a-TiO$_2$ slab with 4.1 surface OH per nm², MoCl5 adsorbed on a full inhibitor layer of acetylacetone (enol) (bound by Hacac + OH* → C5H7O2* + H2O; 2.0 per nm²), 1.46 nm² surface unit cell; optB88-vdW//r2SCAN+rVV10 (remark: not checked against measurements; includes a rearrangement of the surface; one patch of a glass that a learned potential made); molecular adsorption energy (negative if bound): -1.10 eV
indium gallium oxide (amorphous, 1 In per 5 Ga), In atom (neighbours O at 2.12, 2.14, 2.17, 2.24 and 2.45 Å; nearest metal Ga at 3.09 Å; 2.21 Å from the defect) with the most spin in its sphere at an O vacancy (charge +1; the missing O was bonded to 2 In and 2 Ga; nearest metals Ga at 2.1 Å, In at 2.2 Å, In at 2.2 Å, Ga at 2.6 Å and Ga at 3.1 Å); HSE06 on r2SCAN geometries (remark: a learned potential made the glass; this form is never the stable one in HSE06); net s spin on the atom (in its PAW sphere): 0.073 electrons; net p spin on the atom (in its PAW sphere): 0.034 electrons; net d spin on the atom (in its PAW sphere): 0.008 electrons
titanium nitride in Fm$\bar{3}$m, cubic, Co diffusion by exchange with a vacancy, replacing nitrogen, with a nitrogen-site vacancy as its partner; PBEsol on r2SCAN geometries (remark: not checked against measurements); solute-vacancy binding energy (positive if they attract): 0.04 eV
N DB with two Si back bonds near the Si$_3$N$_4$/Al$_{0.25}$Ga$_{0.75}$N interfaces on the polar faces, 1.8 Å into the amorphous Si3N4 from interface 2, the N face, (000-1), of Al0.25Ga0.75N against Si3N4, total charge 0, reaction: among the atoms of N• + H2, a step that breaks N-H and N-H and forms N-Si, N-H and Si-H; r2SCAN+rVV10 (remark: one path at one site in one model; the products have a lower arrangement; not checked against measurements); reaction energy (final less initial state): 1.80 eV
crystalline silicon (Fd-3m) with 7.7×10²⁰ cm⁻³ of indium impurities occupying 1.56% of the lattice sites, periodic neutral impurities, r2SCAN lattice of the undoped host, spin-orbit coupling neglected; HSE06 on r2SCAN geometries (remark: this method missed its lab check); calculated change in the band gap on doping (between the host-like band edges): -0.176 eV
Ta$_3$Sn in Pm$\bar{3}$n, cubic, r²SCAN geometry; r2SCAN + Boltzmann transport with a constant mean free path (remark: this method missed its lab check); apparent carrier density from the size of the mean Hall coefficient at 295 K: 1.87 ×10²² cm⁻³; Hall mobility at 295 K per nm of mean free path: 3.07 cm²/(V s)
GaSb in F-43m, slip by 1/2[1-10] on (111), in the shuffle set, under 3% compressive strain along the plane's normal, counting the work against that constant stress; r2SCAN meta-GGA (remark: not checked against measurements); unstable stacking fault energy (relaxed only along the normal): 1080 mJ/m²; fraction of the slip at the energy's maximum (relaxed only along the normal): 0.5; greatest restoring stress (relaxed only along the normal): 8.68 GPa
SbF$_2$ + Br⁺ + 2e⁻ channel in the electron ionization of gas-phase SbF$_2$Br; B2GP-PLYP-D3(BJ)//ωB97X-D3(BJ) (remark: not checked against measurements); thermochemical threshold energy at 0 K: 14.68 eV
bare WC(0001), ending in W, reaction MoCl5 → MoCl4* + Cl* at a full inhibitor layer of aniline (bound by aniline → C6H6N* + ½ H2; 3.4 per nm²), less one molecule per cell,, 0.88 nm² cell; optB88-vdW//r2SCAN+rVV10 (remark: not checked against measurements); reaction energy (from the separated reactants to the adsorbed products): -3.33 eV
gaseous Ti(OMe)4(NH3); PBE0-D3(BJ); dipole moment: 0.38 D; HOMO energy: -7.06 eV; calculated HOMO-LUMO gap: 6.42 eV; zero-point energy: 537.0 kJ/mol; standard entropy at 298 K: 578 J/(mol K); harmonic wavenumber of the strongest infrared band: 1142 cm-1
Ta(NH$_3$)Br$_2$* dissociation into TaBr$_2$* + NH$_3$* on the nitrogen-terminated (10$\bar{1}$1) surface of ε-TaN; harmonic transition-state theory on RPBE//rev-vdW-DF2; log10 of the forward rate constant in s⁻¹ (200 °C): 7.2; log10 of the forward rate constant in s⁻¹ (300 °C): 8.0; log10 of the forward rate constant in s⁻¹ (400 °C): 8.6; log10 of the backward rate constant in s⁻¹ (300 °C, per site at unit coverages): 4.2
gaseous GaH2(NHMe), name: dihydrido(methylamido)gallium; ωB97X-D3(BJ); zero-point energy: 1.855 eV
amorphous oxide with a metal composition of In:Ga:Zn = 1:3:2, O atom (bonded to 1 In and 2 Ga at 1.84 to 2.19 Å), pristine, quenched model 5; LAK on r2SCAN geometries (remark: such values missed their lab check; a learned potential made the glass); quadrupole coupling C_Q of ¹⁷O: 4.01 MHz
the aqueous cleavage of the Si-N bond of Si(NHSiH3)2F-NHSiH3 (a cluster model of silicon nitride) by water (helped by ethylenediamine), 3 further explicit waters, etchant at 1 mol/L, associative path; r2SCAN-D4/SMD//B3LYP-D4 (remark: this method missed its lab check; the change with temperature is unreliable; ωB97M-V's Si-N barriers are far below those from measured etch rates); log10 of the Eyring rate per bond in s⁻¹ (80 °C, 1 mol/L of etchant): 4.8
rutile TiO2 with 1 Sc for Ti and 1 interstitial H in 16 formula units, lowest arrangement found, stress-free, space group P1, the ideal rutile cell's axes a ≤ b; DFT (PBEsol) (remark: not checked against measurements; the rutile cell can't hold a distortion that may lower it; functionals disagree on how polar it is; the cell is polar, so this may be a frozen ferroelectric's response; undoped rutile TiO2 comes out much too soft; includes local shifts around the defects); ionic polarization from formal charges: 7.8 μC/cm²
hydrogenated amorphous silicon carbon nitride (SiCN:H) with 21 at.% H (model composition Si$_{46}$N$_{32}$C$_{26}$H$_{28}$), reaction Si-H + HF → Si-F + H2 of one molecule with one Si-H bond, scissile bond 1.49 Å, one site picked for a low-lying TS, Si reaction center bound to 1 H, 1 N and 2 C, departing H bound to 1 Si; rev-vdW-DF2 on r2SCAN+rVV10 geometries (remark: the same calculation in r2SCAN+rVV10 missed its lab check on reaction energies; the glass is a bond-switching model; other bonds change too; this glass's gap and easiest reactions may be those of defects); reaction energy (from the free gas and the empty glass, with the by-product removed to the gas, negative if favourable): -1.50 eV
(100) surface of β-ZrF$_4$, reaction Zr* + 4 F* + HCl(g) → Zr vacancy + ZrF3Cl(g) + HF(g) at a top Zr atom (originally bonded to 6 F), surface unit cell of 1.54 nm²; rev-vdW-DF2//r2SCAN+rVV10 (remark: r2SCAN+rVV10 missed its lab check on which materials etch); overall reaction energy per atom removed: 2.79 eV
the reaction cyclo[CH2CH2CH2CHCH]* → cyclo[CH2CH2CHCHCH]* + H* on Al/Sc-terminated Al3Sc(111); RPBE//rev-vdW-DF2; energy of the transition state relative to the gas-phase reactant: 0.91 eV
amorphous oxide with a metal composition of In:Ga:Zn = 5:1:3, Zn atom (neighbours O at 1.95, 1.96 and 1.97 Å; nearest metal Zn at 2.69 Å; 1.88 Å from the defect) with the most spin in its sphere at an O vacancy (charge +1; the missing O was bonded to 3 In and 1 Zn; nearest metals Zn at 1.9 Å, In at 2.1 Å, In at 2.2 Å, In at 2.8 Å and Zn at 3.0 Å); r2SCAN meta-GGA (remark: a learned potential made the glass; it may ionize in a larger cell; this form is never the stable one in HSE06); net s spin on the atom (in its PAW sphere): 0.054 electrons; net p spin on the atom (in its PAW sphere): 0.045 electrons; net d spin on the atom (in its PAW sphere): 0.003 electrons
surface-hydroxylated m-HfO$_2$($\bar{1}$11) (2.3 OH_t and 2.3 OH_br per nm²), surface Hf atom (bonded to 5 O, and to O of the adsorbate; 1.6 Å below the adsorbate-free surface's top heavy atom) beside intact adsorbed CF3COOH, surface coverage 0.76 nm⁻²; HSE06 ΔSCF on r2SCAN+rVV10 geometries (remark: its lab check passed, but had no case like this; its calibration, in a metal, may not carry over; at best metastable, as a reacted form is lower; a bond of the surface opens; less sure for a transition metal in a compound); core-level Hf 4f7/2 binding energy (from the vacuum level of the adsorbate-free surface, calibrated to one measured line): 21.28 eV
gas-phase reaction TaCl2(OiPr)3 → TaCl2(OiPr)2 + OiPr; PBE0-D3(BJ); Ta-O distance to the leaving ligand in the reactant: 1.849 Å; total Wiberg-Mayer bond order to the leaving ligand: 1.08; relaxed force constant of the bond that breaks: 434 N/m; Bader charge on the leaving ligand in the reactant: -0.53 e; electronic dissociation energy to unrelaxed fragments: 511 kJ/mol
P42/nmc-phase ZrO$_2$ whose cation sites are 18.8% Sm and whose O sites are 4.69% vacant, the vacancies compensating the dopant, zero pressure, one Zr$_{26}$Sm$_6$O$_{61}$ SQS; r2SCAN meta-GGA (remark: the same calculation in r2SCAN+rVV10 missed its lab check; the tetragonal cell is distorted, and is tetragonal only on average; the cell is held, and may deform if free; nearer to cubic than to tetragonal); mean static permittivity (at fixed strain): 35.2; lowest principal static permittivity (at fixed strain): 30.5; middle principal static permittivity (at fixed strain): 35.8; highest principal static permittivity (at fixed strain): 39.2
short-circuited VN(001)/KNbO$_3$(001)/VN(001) heterostructure with KNbO$_3$ in the tetragonal P4mm phase, 17 cation planes thick, ending in NbO2, rock-salt VN strained to fit the film, abrupt single-domain model; PBEsol on r2SCAN+rVV10 geometries (remark: not checked against measurements; sensitive to the k-mesh; carriers spilled into the film in r2SCAN+rVV10, so barriers and fields reflect a pinned band edge, not the interface); out-of-plane electric field in the film (negative if it opposes the polarization): -0.1 MV/cm
O$_2$* dissociation to 2 O* on CH$_2$CHCH$_2$/Rh(111) at a coverage of 3.0 CH$_2$CHCH$_2$/nm², 1.01 nm² surface supercell; harmonic transition-state theory on rev-vdW-DF2 (remark: this method missed its lab check on clean surfaces' barriers; any barrier to entering the layer is left out); log10 of the reaction probability per collision from the gas (300 °C, if the layer doesn't block it): 0.0